First-principles data

* amorphous SiO2 with 4.1 Si-CH3 per nm², band of the rock of CH3 bonded to Si (mixed with the motion of the slab's own bonds; the higher in wavenumber of 2 such; 11 modes per cell), slab model with a cell area of 1.5 nm²: rev-vdW-DF2 (remark: such values missed their lab check in r2SCAN+rVV10; one small patch, and a learned potential made the glass; less sure, as it couples to atoms that were held) harmonic vibrational frequency (intensity-weighted average) 798 1/cm
* Si, interstitial C atom complexed with an interstitial O atom, charge 0, Cs symmetry, local vibrational mode: the 3rd highest of 5: PBEsol at r2SCAN's lattice harmonic mode frequency ω (64-site supercell, Brillouin zone sampled at one point) 726 1/cm